Calculated properties

monoclinic ZrO2 in P21/c, interstitial N, charge +3, C1 symmetry / RPBE at r2SCAN's lattice / average distance between the defect N atom and 2 neighboring O atoms: 1.283 angstrom
monoclinic HfO2 in P21/c, N on O's site next to Ti on Hf's site, charge +3, at a 3-fold site of O, C1 symmetry / r2SCAN meta-GGA (remark: the structure may be metastable in r2SCAN) / average distance between the defect N atom and 2 neighboring O atoms: 1.446 angstrom / total spin magnetic moment: 0 Bohr magnetons